An O atom (in a molecule with no bond to the surface; bonded to P; accepting 2 H bonds from O) of intact adsorbed BuPO3H2 on hydroxylated α-cristobalite SiO2(101) (single silanols, 4.9 OH/nm²) (adsorption density 0.61 nm⁻²) was studied in r2SCAN+rVV10, where its d(O–P) equals 1.49 angstrom, its length of the shortest hydrogen bond accepted from O (H to acceptor) equals 1.60 angstrom and its vertical position with respect to the top non-H surface atom prior to adsorption equals 1.1 angstrom.
Within r2SCAN+rVV10, an O atom (bonded to P and 2 In of the surface) of reacted O3 (split into 3 × O (on In and P)) on bare InP(110) (coverage 0.68 per nm²) (remark: other products may be lower) is found to have a length of the O-P bond to the substrate of 1.58 angstrom, a shortest O(adsorbate)–In(surface) bond length of 2.21 angstrom, a longest O–In bond length to the surface of 2.37 angstrom and a vertical position with respect to the top non-H surface atom prior to adsorption of -2.4 angstrom.
An O atom (in C4H10O3P; bonded to P, and to Zr of the surface) of reacted BuPO3H2 (split into C4H10O3P (on Zr) and H (on O)) on surface-hydroxylated m-ZrO2(-111) (4.5 OH_br/nm²) (adsorption density 0.75 nm⁻²) was studied in r2SCAN+rVV10 (remark: other products may be lower), where its d(O–P) equals 1.53 angstrom, its length of the O-Zr bond to the substrate equals 2.15 angstrom and its vertical position with respect to the top non-H surface atom prior to adsorption equals 0.4 angstrom.